We ran TPSSh on tetragonal SZO and found that its calculated E_gap is 4.7 eV. We ran HSE12s on monoclinic Zr₂IClBr₄ [Cm] (Cm ordered phase, 67% dissimilar pairs) and found that its calculated E_gap is 1.1 eV. We ran PBEsol on tetragonal LuCuCoP₂ [I4̄m2] and found that its reflectance R at λ = 589 nm is 48.12 %, its extinction coefficient κ (λ = 589 nm) is 2.671, its refractive index n (λ = 193 nm) is 2.116 and its extinction coefficient κ (λ = 193 nm) is 2.076. When rhombohedral VSiO₂ [R3̄m] is calculated with r2SCAN, the unit cell dimension a is 2.698 angstrom, the c lattice constant is 18.36 angstrom, the ρ_calc is 4.777 g/cc and the ⟨d_NN⟩ is 1.844 angstrom. We ran LDA on orthorhombic Ti₂Ga [Cmcm] (remark: doubtful: the average over energy may be far from the value at the Fermi level itself, and can even change the other way) and found that its density of states N(E) averaged over approximately E_F ± 0.2 eV is 1.045 states/eV per atom. We ran PBEsol on Co2O [Pnnm] and found that its density of states N(E) averaged over approximately E_F ± 0.4 eV is 1.132 states/eV per atom, its spin polarization around the Fermi energy is -80.29 %, its isotropic shear modulus μ (Hill approximation) is 42.96 GPa, its Young's modulus E in the Hill approximation is 119.9 GPa, its highest spin magnetic moment among all atomic sites is 1.894 μB and its Hill-averaged Poisson ratio is 0.396. When monoclinic Si₂C₃ [C2/m] (+2% strain applied along the [100] axis) is calculated with Tersoff (force field) (remark: doubtful: it relaxed to a cell whose proportions differ from the given one's by over 8%), the strain energy per atom is 6.958 meV per atom and the uniaxial stress (tension positive) is 9.607 GPa. When tetragonal Na₂SnMoN₄ [I4̄] is calculated with LDA, the mean atomic volume is 15 Å³/atom. We ran MS2 on monoclinic Cu₄Ge₂SeSTe₄ [Cm] and found that its density of states N(E) averaged over approximately E_F ± 0.4 eV is 0.287 states/eV per atom. When tetragonal TaW₆Ti [P4/mmm] is calculated with HSE06, the density of states N(E) averaged over approximately E_F ± 0.2 eV is 0.504 states/eV per atom, the isotropic shear modulus μ (Hill approximation) is 90.05 GPa, the Young's modulus E in the Hill approximation is 244.4 GPa, the elastic constant C11 is 407.7 GPa, the elastic constant C12 is 236.4 GPa and the elastic constant C13 is 211.8 GPa. When Hf5Cd4Al [P4/mmm] (+1% biaxial strain in the (001) plane) is calculated with PET-MAD-S 1.6 (machine-learned potential), the mean atomic volume is 20 Å³/atom. We ran SevenNet-l3i5 (machine-learned potential) on tetragonal YIn₂AlN₄ [P4/mmm] and found that its mean atomic volume is 13 Å³/atom.